Simulation summary

When Cr2SbAsO6 (R3) (transition: Curie) is calculated with PBE force theorem, mean field, the mean-field T_C from force-theorem exchange parameters is 575 K. We ran PBE force theorem, mean field on MnCuGe (F-43m) (transition: Curie) and found that its mean-field T_C from force-theorem exchange parameters is 931 K. We ran PBE force theorem, mean field on CuMn2Se4 (Fd-3m) (transition: Curie) and found that its mean-field T_C from force-theorem exchange parameters is 226 K. We ran PBE force theorem, mean field on Fe8P (R-3) (transition: Curie) and found that its mean-field T_C from force-theorem exchange parameters is 1624 K. We ran PBE force theorem, mean field on MgCu2-type ScFe2 (transition: Curie) and found that its mean-field T_C from force-theorem exchange parameters is 1078 K. We ran PBE force theorem, mean field on MnCo2Zn2 (P4_12_12) (transition: Curie) and found that its mean-field T_C from force-theorem exchange parameters is 1057 K. When MnCo4P (Cmcm) (transition: Curie) is calculated with PBE force theorem, mean field, the mean-field T_C from force-theorem exchange parameters is 1194 K. We ran PBE force theorem, mean field on Ni11Zn (C2/m) (transition: Curie) and found that its mean-field T_C from force-theorem exchange parameters is 325 K.